According to ωB97M-V/SMD//B3LYP-D4, the reaction in which HF₂⁻ cleaves the Ge–N bond of GeF₃-NHGe(OH)₃, a model fragment of an oxidised germanium nitride surface, in an aqueous medium (3 additional explicit H₂O, etchant at 1 mol L⁻¹, associative reaction path) (remark: this method missed its lab check) has a Gibbs energy of the fourth transition state relative to the separated reactants (Ge-F forms and H transfer, 25 °C) of -30.3 kJ/mol, a Gibbs energy of the fourth intermediate relative to the separated reactants (adduct, 25 °C) of -90.9 kJ/mol, a Gibbs energy of the fifth transition state relative to the separated reactants (2 H transfers, 25 °C) of -66.8 kJ/mol, a Gibbs energy of the fifth intermediate relative to the separated reactants (adduct, 25 °C) of -89.8 kJ/mol, a Gibbs energy of the sixth transition state relative to the separated reactants (Ge-N breaks and H transfer, 25 °C) of -42.8 kJ/mol and a Gibbs energy of the product complex relative to the separated reactants (25 °C) of -113.0 kJ/mol.

At the DLPNO-CCSD(T)/CBS//B3LYP-D4 plus ωB97M-V/SMD solvation level, the aqueous cleavage of the Si-O bond of Si(OH)F2-OSiH3 (a cluster model of SiO2) by HF (1 further explicit water, etchant at 1 mol/L, associative path) (remark: this method missed its lab check; a structure keeps a stray imaginary mode) shows a Gibbs energy of the fourth transition state relative to the separated reactants (Si-O breaks, 25 °C) of 30.4 kJ/mol.

According to LC-ωPBE-D3(BJ)/SMD//B3LYP-D4, the aqueous cleavage of the Ge-N bond of GeF3-NH2 (a cluster model of the oxidised surface of a nitride of Ge) by water (3 further explicit waters, in pure water, associative path) (remark: this method missed its lab check) has a Gibbs energy of the fourth transition state relative to the separated reactants (Ge-O forms, 25 °C) of -44.6 kJ/mol, a Gibbs energy of the fourth intermediate relative to the separated reactants (adduct, 25 °C) of -79.4 kJ/mol, a Gibbs energy of the fifth transition state relative to the separated reactants (Ge-N breaks and H transfer, 25 °C) of 1.1 kJ/mol and a Gibbs energy of the product complex relative to the separated reactants (25 °C) of -87.0 kJ/mol.

According to PBE0-D3(BJ)/SMD//B3LYP-D4, Zr–O bond breaking mediated by two HF in the ZrO₂ model compound Zr(OH)₃-OZr(OH)₃ in water (reactants plus 3 explicit H2O, preformed etchant complex conc. 1 M, incoming group attaches to the metal first) (remark: this method missed its lab check; includes the metal's uptake of water; the metal may hold too few waters; forms with a further bridge, which can be much lower, were left out) has a Gibbs energy of the fourth transition state relative to the separated reactants (2 H transfers, 25 °C) of -100.4 kJ/mol, a Gibbs energy of the fourth intermediate relative to the separated reactants (with the bond whole and a new group other than water on the metal, 25 °C) of -107.5 kJ/mol, a Gibbs energy of the fifth transition state relative to the separated reactants (Zr-O breaks, 25 °C) of -103.5 kJ/mol and a Gibbs energy of the product complex relative to the separated reactants (25 °C) of -127.9 kJ/mol.

According to r2SCAN-D4/SMD//B3LYP-D4, the H₃PO₄-promoted aqueous-phase hydrolysis of the Si-O linkage in the Si(OSiH₃)F₂-OSiH₃ cluster representing SiO₂ (3 additional explicit H₂O, etchant at 1 mol L⁻¹, associative reaction path) (remark: this method missed its lab check) has a Gibbs energy of the fourth transition state relative to the separated reactants (Si-O breaks, 25 °C) of 50.3 kJ/mol.

At the PBE0-D3(BJ)/SMD//B3LYP-D4 level, the aqueous oxidation of the In-P bond of In(OH)2(H2O)-PH2 (a cluster model of InP) by H2O2 (3 further explicit waters, etchant at 1 mol/L, multistep oxidation) (remark: this method missed its lab check; includes the metal's uptake of water; the metal may hold too few waters) shows a Gibbs energy of the fourth transition state relative to the separated reactants (2 H transfers, 25 °C) of -292.7 kJ/mol, a Gibbs energy of the fourth intermediate relative to the separated reactants (with the bond whole and a new group other than water on the metal after the oxidant has split, 25 °C) of -296.6 kJ/mol and a Gibbs energy of the fifth transition state relative to the separated reactants (In-P breaks, 25 °C) of -278.8 kJ/mol.

At the ωB97M-V/SMD//B3LYP-D4 level, the breaking of the Si-N bond in a cluster model of SiCN, SiF₃-NHCH₃, on reaction with OH⁻ in the aqueous phase (3 additional explicit H₂O, etchant at 1 mol L⁻¹, associative reaction path) (remark: this method missed its lab check) shows a Gibbs energy of the fourth transition state relative to the separated reactants (Si-N breaks, 25 °C) of -58.7 kJ/mol and a Gibbs energy of the product complex relative to the separated reactants (25 °C) of -109.3 kJ/mol.

At the ωB97M-V/C-PCM//B3LYP-D4 level, the combined attack of H₃PO₄(aq) and H₃O⁺(aq) that cleaves the Si–N bond in silicon nitride modeled as the cluster Si(NH₂)F₂-NHSiH₃ (associative mechanism, 3 additional explicit waters, preformed etchant complex at 1 mol/L) (remark: this method missed its lab check; in ωB97M-V/SMD it lies below a neighboring minimum, so is no barrier from that side) shows a Gibbs energy of the fourth transition state relative to the separated reactants (H transfer, 25 °C) of -67.9 kJ/mol.